Simulation summary

In3SbSe2 (I4/mmm), Sb(In)^0 center (next to 1 Sb and 5 Se), 30-atom simulation cell, with respect to the elemental phases by MACE-MPA-0 (machine-learned potential) => energy of formation 0.61 eV
Ag2GaGeTe4 (I-4), V(Ga)^0 center, 32-atom simulation cell, with respect to the elemental phases by HSE (remark: doubtful: it includes the strain energy of another functional's geometry) => energy of formation 0.05 eV
Cd2Zn2SSe3 (Amm2), V(Cd)^0 center, 32-atom simulation cell, with respect to the elemental phases by r²SCAN+rVV10 (remark: doubtful: it includes the strain energy of another functional's geometry) => energy of formation 3.76 eV
Fe3Co4Pt (I4/mmm), Fe(Pt)^0 center, 32-atom simulation cell, with respect to the elemental phases by r²SCAN => energy of formation -0.25 eV
Sn3Ge7Si2 (C2), V(Sn)^0 center (next to 2 Ge and 2 Sn), 36-atom simulation cell, with respect to the elemental phases by r²SCAN => energy of formation 1.46 eV
Zr8CN7 (P4/mmm), neutral N vacancy (site 3 of 4), 32-atom cell, from the pure elements by r²SCAN => energy of formation 3.73 eV
TaWS4 (Pmmn), V(S)^0 center (next to 2 Ta and 1 W), 24-atom simulation cell, with respect to the elemental phases by HSE06+D3(BJ) (remark: doubtful: it includes the strain energy of another functional's geometry) => energy of formation 3.72 eV
D019 Mg3Y, V(Mg)^0 center, 24-atom cell, Mg-rich growth conditions by LDA (remark: doubtful: it includes the strain energy of another functional's geometry) => energy of formation 1.61 eV
Ta2Pd (Fmmm), V(Ta)^0 center, 27-atom cell, Ta-rich growth conditions by MACE-MPA-0 (machine-learned potential) => energy of formation 2.56 eV
Ir5GaAl4 (P4/mmm), neutral Ir-on-Al antisite (site 2 of 2), 40-atom cell, from the pure elements by HSE (remark: doubtful: it includes the strain energy of another functional's geometry) => energy of formation 4.13 eV
SiO2 (P1), B(i)^0 center, 24-atom cell, Si-rich growth conditions by PBEsol+D3(BJ) (remark: doubtful: it includes the strain energy of another functional's geometry) => energy of formation 3.64 eV
Sr2AlNbO6 (I4/m), V(O)^0 center (site 1 of 2), 40-atom simulation cell, with respect to the elemental phases by r²SCAN (remark: doubtful) => energy of formation 6.98 eV
InCuGa2O4 (C2/m), V(In)^0 center, 32-atom simulation cell, with respect to the elemental phases by LDA (remark: doubtful: it includes the strain energy of another functional's geometry) => energy of formation 0.92 eV
Na2AcYSe4 (P2/m), V(Se)^0 center (next to 2 Ac, 3 Na and 1 Y), 32-atom simulation cell, with respect to the elemental phases by r²SCAN => energy of formation 4.84 eV
Ga5AlNP5 (Pm), P(Ga)^0 center (site 1 of 5), 24-atom simulation cell, with respect to the elemental phases by GGA-PBEsol => energy of formation 2.29 eV
InGa3Al2As6 (Pm), V(Ga)^0 center (site 2 of 3), 48-atom simulation cell, with respect to the elemental phases by LDA (remark: doubtful: it includes the strain energy of another functional's geometry) => energy of formation 3.55 eV